Calculated properties

gaseous Ti(CH3)(NH2)2Cl by ωB97X-D3(BJ) -> net dipole moment 3.06 D
gaseous NbBrCl4 by ωB97X-D3(BJ) -> net dipole moment 0.22 D
gaseous NbCl(CO)4 by ωB97X-D3(BJ) -> net dipole moment 0.73 D
gaseous SbH(iPr)2, name: hydridodiisopropylantimony by ωB97M-V without VV10//ωB97X-D3(BJ) -> net dipole moment 1.03 D
gaseous Co(C15H23Si2)2 (C15H23Si2 has SMILES C[Si](C)(C)c1cc([Si](C)(C)C)[c-]2ccccc12), corresponding to the crystal of space group P21/c with a primitive cell of 4 formula units by rev-vdW-DF2 -> permanent electric dipole moment (μ) 1.06 D, mean bond length ⟨d(Co–C)⟩ 2.118 angstrom
gaseous Ir(N(CH3)2)(CO)3 by ωB97X-D3(BJ) -> net dipole moment 1.33 D
gaseous Ti2(C11H17)2F6 (C11H17 has SMILES CCc1c(C)c(C)[c-](C)c1C), corresponding to the crystal of space group P21/c with a primitive cell of 8 formula units by rev-vdW-DF2 -> permanent electric dipole moment (μ) 0.09 D, mean bond length ⟨d(Ti–F)⟩ 1.929 angstrom, mean bond length ⟨d(Ti–C)⟩ 2.368 angstrom, mean bridged Ti-Ti distance 3.328 angstrom
gaseous Nb(SiHClF)F4 by ωB97X-D3(BJ) -> net dipole moment 1.13 D
gaseous AuC5F6HN2, the monomer of Au3(C5HF6N2)3 (C5HF6N2 has SMILES FC(F)(F)c1cc(C(F)(F)F)[n-]n1), from the crystal with space group P-1, 2 formula units per primitive cell by rev-vdW-DF2 -> permanent electric dipole moment (μ) 4.44 D
gaseous NbF5(PMe3), name: pentafluoro(trimethylphosphine)niobium by ωB97M-V without VV10//ωB97X-D3(BJ) -> net dipole moment 6.04 D
gaseous CH3N(CH3)SiH(PH2)N(CH3)CH3 by ωB97X-D3(BJ) -> net dipole moment 1.73 D
gaseous Fe(C6H12NS2)3 (C6H12NS2 has SMILES CCN(C(=S)[S-])C(C)C), corresponding to the crystal of space group P21/c with a primitive cell of 4 formula units by rev-vdW-DF2 -> permanent electric dipole moment (μ) 0.38 D, mean bond length ⟨d(Fe–S)⟩ 2.284 angstrom
gaseous In(CH3)2(OH) by ωB97X-D3(BJ) -> net dipole moment 2.50 D
gaseous Fe(C6H6NO2)3 (C6H6NO2 has SMILES CC(=O)C(C#N)=C(C)[O-]), corresponding to the crystal of space group P21/c with a primitive cell of 8 formula units by rev-vdW-DF2 -> permanent electric dipole moment (μ) 1.58 D, mean bond length ⟨d(Fe–O)⟩ 2.013 angstrom
gaseous Cu(C10H12NO)2 (C10H12NO has SMILES CC(C)N=c1cccccc1[O-]), from the crystal with space group P41212, 4 formula units per primitive cell by rev-vdW-DF2 -> permanent electric dipole moment (μ) 0.58 D, lowest harmonic wavenumber 22 cm⁻¹, mean bond length ⟨d(Cu–O)⟩ 1.957 angstrom, mean bond length ⟨d(Cu–N)⟩ 1.938 angstrom
gaseous IrCp(vtms)(CO), name: carbonyl(cyclopentadienyl)(vinyltrimethylsilane)iridium by ωB97M-V without VV10//ωB97X-D3(BJ) -> net dipole moment 2.53 D
gaseous Ga(CH3)Cl2 by ωB97X-D3(BJ) -> net dipole moment 2.90 D
gaseous In2(tBu)4(C2H6NO)2 (C2H6NO has SMILES CN(C)[O-]), from the crystal with space group P-1, Z = 2 per primitive cell, hypothetical packing taken from the Ga analogue by rev-vdW-DF2 -> permanent electric dipole moment (μ) 1.99 D, mean bond length ⟨d(In–O)⟩ 2.199 angstrom, mean bond length ⟨d(In–C)⟩ 2.238 angstrom, mean bond length ⟨d(In–N)⟩ 2.369 angstrom
gaseous Ir(CH3)4F2 by ωB97X-D3(BJ) -> net dipole moment 4.05 D
gaseous In((CH3)3CNH)(CH3)2 by ωB97X-D3(BJ) -> net dipole moment 0.31 D
gaseous Ti(OH)2Cl2 by ωB97X-D3(BJ) -> net dipole moment 0.87 D
gaseous Ti(SiHClF)F3 by ωB97X-D3(BJ) -> net dipole moment 1.19 D
gaseous Ir((CH3)3CNH)Cl2 by ωB97X-D3(BJ) -> net dipole moment 5.49 D
gaseous Pt(MeCp)I3 by ωB97X-D3(BJ) -> net dipole moment 8.07 D
gaseous Rh(CH3O)3F3 by ωB97X-D3(BJ) -> net dipole moment 3.74 D
gaseous PtCl2(tmeda), name: dichloro(tetramethylethylenediamine)platinum by ωB97M-V without VV10//ωB97X-D3(BJ) -> net dipole moment 11.37 D